At the HSE level, O-site F in rutile TiO₂ (charge 0, spin 1/2, about Cs symmetry, nucleus: Ti with 5 O at 1.98 to 2.04 Å and 1 F at 2.08 Å, with the most spin) (remark: hardly checked against measurements for such a metal; the orbital term is left out, and may be large) shows an axial ⁴⁷Ti hyperfine coupling b (A∥ = a + 2b) of 14.6 MHz.